Simulation summary

When an ordered monolayer of the alkene C6H12 (Si-H* + R-CH=CH2 → Si-CH2CH2R*, R = butyl) on Si(111), with one H on each top Si atom (3.13 molecules per nm², 2 per cell) is calculated with rev-vdW-DF2, the number of gauche bonds in the tails is 0 per cell, the mean number of bonds to the surface is 1 per molecule and the mean bond length from the molecule's C to the surface's Si is 1.92 Å.
When the gas-phase oxidative addition Ru(cymene) + H2O → RuH(cymene)(OH) (cymene: p-cymene) is calculated with r2SCAN-D4//ωB97X-D3(BJ) (ωB97X-V for some structures) (remark: the same calculation in ωB97M-V missed its lab check on activation energies), the activation enthalpy at 298 K (from separated reactants, triplet path) is -9.3 kJ/mol.
We ran PBE0-D3(BJ)//ωB97X-D3(BJ) on the electron-attachment-induced fragmentation of vapor-phase CoCl2(NH2) into CoCl(NH2)⁻ and neutral Cl (remark: not checked against measurements) and found that its thermochemical threshold energy at 0 K is 0.78 eV.
When PdBi (space group P63/mmc) ((10-10) top surface, current in that plane and perpendicular to [-12-10], single crystal with fully diffuse surfaces) is calculated with r2SCAN + a Boltzmann size-effect model (remark: not checked against measurements; its bulk resistivity comes from a calculation that missed its lab check), the thin-film resistivity at 295 K (5 nm thick) is 24.9 μΩ cm, the thin-film resistivity at 295 K (10 nm thick) is 19.4 μΩ cm and the thin-film resistivity at 295 K (20 nm thick) is 16.0 μΩ cm.
When a free-standing 1.53 nm diameter [110] nanowire of IrAl (space group Pm-3m) (58-atom Al29Ir29 repeat unit) is calculated with PBEsol on rescaled r2SCAN geometries (remark: not checked against measurements), the excess energy over the bulk crystal (0 K) is 0.613 eV/atom and the excess energy per nominal surface area (0 K) is 2.81 J/m².
When gaseous SbFCl⁻ (singlet, anion of: chlorofluoroantimony) is calculated with ωB97X-D3(BJ) (remark: a ground state's spin is unsure), the Hirshfeld charge on the Sb atom is -0.27 e, the Hirshfeld charge on the F atom is -0.35 e and the Hirshfeld charge on the Cl atom is -0.38 e.
When the dissociation step Mo(NH2)Cl3(ad) → MoCl3(ad) + NH2(ad) on β-Mo2N(001) with mixed Mo/N termination is calculated with r2SCAN+rVV10//rev-vdW-DF2 (remark: this method puts whole depositions too far uphill; may include the slab's own magnetism), the reaction energy (each species adsorbed separately) is 0.92 eV.
We ran optB88-vdW//rev-vdW-DF2 on adsorbed SiBr3 on W(110) (remark: the same calculation in rev-vdW-DF2 missed its lab check; some starts fell apart, so it may be short-lived) and found that its formation energy (against HBr(g), SiH4(g) and H2(g)) is -4.69 eV.